Calculations on ordered AlP<sub>0.2</sub>Sb<sub>0.8</sub> (space group R3m, No. 160) (biaxially strained by +1.5% in the (0001) plane) with DFT-PBEsol (remark: doubtful: the gap is so narrow that the bands may be inverted) yield an electron effective mass of 0.12 m₀. Calculations on Al<sub>5</sub>Ga<sub>2</sub>P<sub>6</sub>As (space group R3m, No. 160) (under 4 GPa pressure) with DFT-r2SCAN yield an electron effective mass of 0.33 m₀. With DFT-PBEsol, we obtain for ScInGaAlAs4 (space group Pm) an electron effective mass of 0.08 m₀. With DFT (LDA), we obtain for the cadmium aluminum gallium sulfide Cd<sub>2</sub>Al<sub>3</sub>GaS<sub>8</sub> (space group C2, No. 5) an electron effective mass of 0.24 m₀. Calculations on Al<sub>5</sub>GaN<sub>5</sub>As (space group P1, No. 1) (+2.4% (001) biaxial strain, out-of-plane dimension fixed) with DFT-PBEsol yield an electron effective mass of 0.21 m₀. Calculations on the zinc oxide ZnO (space group P3m1, No. 156) (uniaxially strained by +2.4% along [11-20]) with vdW-DF3-opt1 yield an electron effective mass of 0.12 m₀. Measurements on unstrained ZnO (phase not stated) find an electron mass of 0.27 m_e (4 K). Calculations on Si<sub>3</sub>CO<sub>8</sub> (space group C2, No. 5) with PBEsol+D3(BJ) yield an electron effective mass of 0.60 m₀. Calculations on the barium gallium oxide BaGa<sub>4</sub>O<sub>7</sub> (space group Pmn2<sub>1</sub>, No. 31) (+1% (001) biaxial strain, out-of-plane dimension fixed) with DFT-r2SCAN yield an electron effective mass of 0.35 m₀. Calculations on C28H12F4N4O2S2 (space group P-1) (at 2 GPa) with HSEsol (remark: doubtful) yield an electron effective mass of 1.55 m₀. Calculations on Kr (space group Fm-3m, No. 225) (under 2 GPa pressure) with rVV10 yield an electron effective mass of 0.37 m₀. In experiments on Kr (solid, Fm-3m) at ambient pressure, the electron mass is 0.5 m_e (from Wannier series of methyl iodide impurity, impurity absorption spectra). Calculations on cubic double perovskite Sr<sub>2</sub>AlNbO<sub>6</sub> (biaxially strained by -3% in the (001) plane) with DFT-PBEsol yield an electron effective mass of 0.82 m₀. With GFN1-xTB (tight binding), we obtain for h-BN (biaxially strained by -3% in the (0001) plane) an electron effective mass of 0.70 m₀. Calculations on SrTi3O7 (space group P21/m) (+2% uniaxial strain along [100]) with DFT-r2SCAN yield an electron effective mass of 1.64 m₀. With DFT (LDA), we obtain for SrTiF6 (space group R-3m) an electron effective mass of 4.23 m₀. Calculations on Cs<sub>2</sub>CuBrCl<sub>6</sub> (space group I4/mmm, No. 139) with DFT-HSE06 yield an electron effective mass of 0.63 m₀. With rMGGAC, we obtain for AgBC<sub>4</sub>N<sub>4</sub> (space group P-43m, No. 215) an electron effective mass of 2.51 m₀. With WC, we obtain for the sodium indium gallium sulfide Na<sub>2</sub>InGaS<sub>4</sub> (space group Amm2, No. 38) an electron effective mass of 0.23 m₀. Calculations on Li<sub>4</sub>OBr<sub>2</sub> (space group I4/mmm, No. 139) with AM05 yield an electron effective mass of 0.41 m₀. Calculations on C<sub>4</sub>H<sub>8</sub>N<sub>2</sub>O<sub>4</sub> (space group C2/m, No. 12) (shear strain of +2.4% between the [100] and [010] directions) with OFR2 (remark: doubtful) yield an electron effective mass of 1.84 m₀. Calculations on Pb2ZnS2Se (space group Cmc21) with DFT (LDA) yield an electron effective mass of 0.37 m₀. With DFT-r2SCAN, we obtain for Mg<sub>2</sub>Sn<sub>2</sub>SiO<sub>8</sub> (space group C2/m, No. 12) an electron effective mass of 0.35 m₀. Calculations on the tin magnesium sulfide SnMgS<sub>2</sub> (space group I-42d, No. 122) with DFT-r2SCAN yield an electron effective mass of 0.52 m₀. With DFT (LDA), we obtain for the calcium magnesium arsenide CaMg<sub>5</sub>As<sub>4</sub> (space group P-3m1, No. 164) (+2% (0001) biaxial strain, out-of-plane dimension fixed) an electron effective mass of 0.37 m₀. Calculations on C<sub>2</sub>H<sub>8</sub>MnN<sub>2</sub>O<sub>4</sub>Te<sub>2</sub> (space group P2<sub>1</sub>/c, No. 14) (under 8 GPa pressure) with DFT-r2SCAN yield an electron effective mass of 0.62 m₀. Calculations on Mo<sub>3</sub>S<sub>2</sub>Se<sub>4</sub> (space group Cm, No. 8) with r²SCAN+D3(BJ) (remark: doubtful) yield an electron effective mass of 0.64 m₀. Calculations on GeMn<sub>2</sub>F<sub>6</sub> (space group P-31m, No. 162) with DFT-r2SCAN yield an electron effective mass of 0.76 m₀. Calculations on B<sub>2</sub>PAs (space group I-42d, No. 122) with DFT-r2SCAN yield an electron effective mass of 0.30 m₀. With DFT-PBEsol, we obtain for Rb<sub>4</sub>HClBr<sub>2</sub> (space group P2/m, No. 10) (remark: doubtful) an electron effective mass of 0.85 m₀. Calculations on the yttrium gallium oxide Y<sub>3</sub>GaO<sub>6</sub> (space group Cmc2<sub>1</sub>, No. 36) (uniaxially strained by +2.4% along [100]) with DFT-HSE06 yield an electron effective mass of 0.46 m₀. With rMGGAC, we obtain for AlGaWO6 (space group P-31c) (remark: doubtful) an electron effective mass of 2.00 m₀. With DFT-r2SCAN, we obtain for the calcium magnesium iron oxide Ca<sub>3</sub>MgFe<sub>2</sub>O<sub>9</sub> (space group P-3m1, No. 164) an electron effective mass of 0.61 m₀. Calculations on the rubidium mercury selenide Rb<sub>2</sub>HgSe<sub>2</sub> (space group C2/m, No. 12) with DFT-r2SCAN yield an electron effective mass of 0.38 m₀.